DFT results

1. clean (111) surface of rhodium, S atom (bonded to 4 F, and to 2 Rh of the surface) of intact adsorbed SF4, coverage 1.01 per nm²: r²SCAN ΔSCF on r²SCAN+rVV10 geometries (remark: its lab check passed, but had no case like this) sulfur 2p3/2 electron binding energy below the Fermi level after calibration against a single experimental peak 166.80 eV
2. gaseous WOF4(PH3): PBE0-D3(BJ) μ 3.99 D, E_HOMO -9.14 eV, theoretical H-L gap 5.83 eV, zero-point energy (ZPE) 102.8 kJ mol⁻¹, standard entropy S° at 298 K 431 J/(mol K), harmonic ν̃ of the most intense IR band 676 cm⁻¹
3. neutral H atom interacting with a neutral Al atom in vacuum, lowest electronic state found, head-on collision, by centre-of-mass energy: scalar-relativistic r²SCAN (remark: not checked against measurements) distance of closest approach at 1000 eV 0.1048 Å
4. PbBr₃ → PbBr₂ + Br (gas phase): B2GP-PLYP-D3(BJ)//ωB97X-D3(BJ) (remark: not checked against measurements) D_0 0.82 eV
5. substitutional As on the N site at the 180° domain wall lying in the (213̄0) plane of wurtzite AlN, an IDB* with a kink every 2½ cells, whose step moves those kinks, charge 0, one defect per 82 Å² of wall: LDA on r²SCAN+rVV10 geometries (remark: not checked against measurements) magnitude of the defect energy difference between the two domains 0.000 eV
6. TaN in P6̄m2, no. 187, WC-type structure, in tension along [0001], other stresses relaxed: r²SCAN stored elastic energy at 1% elongation 2.6 meV per atom, stored elastic energy at 2.5% elongation 16.2 meV per atom, stored elastic energy at 5% elongation 62.3 meV per atom, stored elastic energy at 7.5% elongation 134.8 meV per atom, stored elastic energy at 10% elongation 230.7 meV per atom, stored elastic energy at 12.5% elongation 347.0 meV per atom
7. hcp Ru(0001) under a thin melt-quenched Ta layer, layer of 26 atoms per nm², mean of 2 samples, 101 Å² surface cell: r²SCAN (remark: a learned potential made the layer) mean Ru-Ta bond length between added atoms and substrate 2.91 Å
8. Br-terminated Si(100)-(2×1) (one Br per dimer atom), recoil ejection of Br from the surface, kick along the outward normal to the Br atom, which has 1 Br-Si bond to the surface and is outermost, 1.18 nm² cell at 0 K, one trajectory after a recoil of 4.879 eV: r²SCAN molecular dynamics ΔPE at 16.14 fs 0.80 eV, ΔPE at 34.81 fs 1.81 eV, ΔPE at 53.45 fs 2.69 eV, ΔPE at 81.28 fs 3.60 eV, ΔPE at 121.02 fs 3.85 eV
9. gaseous AsFBr, name: bromofluoroarsenic: ωB97M-V without VV10//ωB97X-D3(BJ) dipole moment μ 1.89 D
10. H-terminated diamond(111) (one H per surface C atom), band of the antisymmetric Mo-O stretch of O bonded to Mo (one mode per cell) at the reacting site after the step C-H* + MoO2Cl2 → C-MoO2Cl* + HCl, 0.9 nm² cell: PBEsol (remark: the product may have lower forms) mean internuclear distance r of the bonds taking part in the stretch 1.687 Å
11. H-terminated Si(001)-(2×1) with a subsurface P neighbour (one atom, just below the reaction site), reaction PH3(g) + H* → PH2* + H2(g) (exchange with a surface group; the two bonds swap partners) at a surface Si atom, 2.36 nm² cell: r²SCAN+rVV10 ZPE correction to the activation barrier, relative to the adsorbed state -0.16 eV, zero-point vibrational contribution to the energy of the activated complex, relative to the separated reactants -0.11 eV, ΔZPE_ads before reaction 0.05 eV, zero-point energy correction to the reaction energy from the separated reactants to the separated products -0.10 eV
12. 4H-SiC(0001):H (1 H per top Si), etch step (*C)3SiH + CH3(g) → (*C)3Si• + CH4(g) (CH3• taking H), 0.98 nm² cell: HSE06-D3(BJ)//r²SCAN+rVV10 with a ωB97M-V cluster correction (remark: r2SCAN+rVV10 missed its lab check on barriers; on the hexagonally stacked one of this polytype's two terraces; semilocal DFT tends to lower or remove radicals' barriers) energy barrier from the adsorbed reactants to the transition state 0.29 eV, transition-state energy relative to the separated reactants 0.18 eV, reverse barrier from the adsorbed products 0.91 eV, effective activation energy E_a,eff (largest rise from any state to any subsequent state, desorption included) 0.29 eV
13. neutral Ni atom interacting with a neutral Rh atom in vacuum, lowest electronic state found, relative to the separate atoms: scalar-relativistic PBE0 (remark: not checked against measurements) pair potential V(r) at r = 1.3 Å 25.61 eV, pair potential V(r) at r = 1.4 Å 14.89 eV, pair potential V(r) at r = 1.5 Å 8.076 eV, pair potential V(r) at r = 1.6 Å 3.799 eV, pair potential V(r) at r = 1.8 Å -0.222 eV, pair potential V(r) at r = 2 Å -1.435 eV
14. free-standing monolayer phosphorene with an F adatom: HSE06 (remark: not checked against measurements) binding energy of the free neutral atom to the sheet (positive if bound) 2.65 eV
15. polar dissociation of an isolated CFBr molecule to CF⁺ and Br⁻ by electron impact: r²SCAN-D4//ωB97X-D3(BJ) (remark: not checked against measurements) E_th (thermochemical, 0 K) 8.96 eV
16. gaseous SiCl3I, 10 Pa in 100 Pa of N2: unimolecular rate theory on ωB97M-V//PBE0-D3(BJ) (remark: this method missed its lab check on main-group rates) upper-limit log10 k_tot (k_tot in s⁻¹), single-step unimolecular dissociation, all channels, 100 °C -24.9, upper-limit log10 k_tot (k_tot in s⁻¹), single-step unimolecular dissociation, all channels, 200 °C -16.6, upper-limit log10 k_tot (k_tot in s⁻¹), single-step unimolecular dissociation, all channels, 300 °C -11.4, upper-limit log10 k_tot (k_tot in s⁻¹), single-step unimolecular dissociation, all channels, 400 °C -7.8, lower-limit temperature for total one-step unimolecular decomposition at 0.01 s⁻¹ 680 °C
17. Y substitutional at the Mo site of freestanding single-layer 2H-MoS₂: HSE06 (remark: may be a broken-symmetry spin state; such sites, shapes and spins missed their lab check) spin magnetic moment per supercell, charge state 0 1 μB, spin magnetic moment per supercell, charge state -1 0.0 μB
18. bare Mo(110), inhibitor layer of butanal (bound by butanal → C4H7O* + ½ H2), 1.54 nm² cell: r²SCAN+rVV10 (remark: this method missed its lab check on layers' densities and losses) reaction energy per additional molecule on increasing the coverage from 0 to 0.7 nm⁻² -2.38 eV, reaction energy per additional molecule on increasing the coverage from 0.7 to 1.3 nm⁻² -2.35 eV, reaction energy per additional molecule on increasing the coverage from 1.3 to 2 nm⁻² -2.38 eV, reaction energy per additional molecule on increasing the coverage from 2 to 2.6 nm⁻² -2.37 eV, reaction energy per additional molecule on increasing the coverage from 2.6 to 3.9 nm⁻² -1.56 eV, reaction energy per additional molecule on increasing the coverage from 3.9 to 4.6 nm⁻² -0.57 eV
19. gaseous CoBr3, name: cobalt tribromide: ωB97M-V without VV10//ωB97X-D3(BJ) (remark: not checked against measurements) isotropic static electronic polarizability 16.3 Å3
20. elementary step Ni(CH₃C(O)CHC(CH₂)O)(ads) → Ni(ads) + CH₃C(O)CHC(CH₂)O(ads) on the mixed Ni/Si-terminated NiSi(111) surface: r²SCAN+rVV10//rev-vdW-DF2 (remark: the same calculation in rev-vdW-DF2 missed its lab check) forward activation barrier from the adsorbed reactant 0.82 eV
21. Cu in Fm3̄m, no. 225, substitutional Si-S pair (both on Cu sites), 108-site supercell, 4.46 Å apart, on lattice sites 4.37 Å apart, sharing 2 host neighbours: RPBE on rescaled r²SCAN geometries (remark: the same calculation in r2SCAN missed its lab check on indium's pairs in Cu and Ag) binding energy of the complex (positive if association is favoured) -0.009 eV
22. SiHMe3 adsorbed on α-cristobalite SiO2(101) with 2.4 OSiMe3 and 2.4 OH per nm², coverage 0.61 per nm², intact: r²SCAN+rVV10 (remark: distant slab atoms move, so it may depend on the cell's size; one of several forms of this termination) net atoms-in-molecules (Bader) charge on the adsorbate 0.00 e, change in vacuum level on adsorption 0.07 eV
23. the reaction AlBrI3* → AlI3* + Br* on Al/Sc-terminated Al3Sc(111): optB88-vdW//rev-vdW-DF2 (remark: the same calculation in rev-vdW-DF2 missed its lab check; a lower path, on which other bonds change too, may exist) forward activation barrier from the adsorbed reactant 0.89 eV
24. reaction Ni(acac)* → Ni* + acac* on Al/Ni-terminated NiAl(110), acac: acetylacetonate: rev-vdW-DF2 transition-state Ni–O bond length for the bond being broken 2.27 Å, imaginary frequency of the transition state (magnitude, rigid slab) 26 cm⁻¹, net atomic Bader charges summed over the adsorbate in the transition state -1.34 e, ZPE(TS) − ZPE(reactant state) -0.05 eV
25. clean Si₀.₇₅Ge₀.₂₅(001)-(2×1) with a_in-plane = a_Si (ε = −1.0%), reaction SiH4(g) → SiH3* + H* (dissociative adsorption) at the two atoms of one dimer (bare Ge and bare Ge), 2.36 nm² cell: transition-state theory on RPBE//r²SCAN+rVV10 (remark: r2SCAN+rVV10 missed its lab check on barriers; one random arrangement of the alloy) log10 of the reaction rate per free site in s⁻¹ from the gas at 1 Torr and 400 °C -2.7, log10 of the reaction rate per free site in s⁻¹ from the gas at 1 Torr and 600 °C -1.3, log10 of the reaction rate per free site in s⁻¹ from the gas at 1 Torr and 800 °C -0.3, log10 of the reaction rate per free site in s⁻¹ from the gas at 1 Torr and 1000 °C 0.3
26. the gas-phase reaction TaF4(OiPr) → TaF4 + OiPr: CCSD(T)//PBE0-D3(BJ) (remark: not checked against measurements) bond dissociation energy at 298 K (as an enthalpy) 467.4 kJ mol⁻¹
27. gas-phase DEA reaction SnH₂Br + e⁻ → SnH₂ + Br⁻: CCSD(T)//ωB97X-D3(BJ) (remark: not checked against measurements) E_th (thermochemical, 0 K) -1.02 eV
28. gaseous RuOI⁻, quintet, anion of: iodooxoruthenium: r²SCAN-D4//ωB97X-D3(BJ) (remark: the singlet is spin-contaminated, so the true gap may differ much) quintet-to-singlet electronic energy change 0.56 eV
29. Al₄Ca in I4/mmm, no. 139, stoichiometric crystal: PBEsol + transition-state theory with r²SCAN vibrations (remark: the same calculation in r2SCAN missed its lab check on diffusion in compounds; a lower path may exist) E_a of Al net-transport diffusivity (not tracer) at 300 °C, ∥ c 0.62 eV, log₁₀ of the c-axis Al diffusivity for net mass transport (not the tracer diffusivity) in cm²/s at 100 °C -11.1, log₁₀ of the c-axis Al diffusivity for net mass transport (not the tracer diffusivity) in cm²/s at 300 °C -8.2, log₁₀ of the c-axis Al diffusivity for net mass transport (not the tracer diffusivity) in cm²/s at 400 °C -7.4
30. beta-Si₃N₄, native N interstitial, net spin 0 μB at charge -1 and 1 μB at charge -2, in a metastable form at charge -1: HSE06 + one-dimensional multiphonon theory (remark: one charge is never the lowest (negative U); other routes probably dominate; such values missed their lab check badly, and real capture can be far faster) direct nonradiative multiphonon hole capture cross section at room temperature, initial charge state -2 2.8e-19 cm², direct nonradiative multiphonon hole capture cross section at T = 150 K, initial charge state -2 3.3e-19 cm², direct nonradiative multiphonon hole capture cross section at T = 450 K, initial charge state -2 5e-19 cm², direct multiphonon hole capture coefficient at room temperature for the defect in charge state -2 3.2e-12 cm³/s, local Arrhenius activation energy of the cross-section for capturing a hole at charge -2, near 300 K 0.02 eV
31. 5-cation-layer free-standing (111) slab of cubic P4̄3m HfO₂, at +1.5% biaxial strain, bare, held to its symmetry: r²SCAN+rVV10 (remark: not checked against measurements; keeps its phase only while its symmetry is held) average M–O_3c bond length on the positive polar face 2.23 Å, mean net Bader charge of O coordinated to 3 metal atoms at the positive polar face -1.35 e, average M–O_4c bond length on the positive polar face 2.20 Å, mean net Bader charge of O coordinated to 4 metal atoms at the positive polar face -1.33 e
32. AlN, antisite N on the Al sublattice, net spin 0 μB at charge +2 and 1 μB at charge +1: HSE06 (remark: a lower electronic state was found; such values missed their lab check) Franck–Condon shift d_FC in charge state +2, from the geometry of charge state +1 1.08 eV, Huang–Rhys S of the final charge state +2 after a vertical transition at the geometry of charge state +1 16, effective phonon energy ħΩ in charge state +2, along the +2/+1 configuration coordinate 62 meV, Franck–Condon shift d_FC in charge state +1, from the geometry of charge state +2 2.56 eV, Huang–Rhys S of the final charge state +1 after a vertical transition at the geometry of charge state +2 66, effective phonon energy ħΩ in charge state +1, along the +2/+1 configuration coordinate 37 meV